Computed values

| formula | space group | method | energy of mixing from CdZn4O5 and CdMg4O5 in the Cm structure [meV/atom] |
|---|---|---|---|
| ZnMg3CdO5 | Cm | DFT-PBE | -5.401 |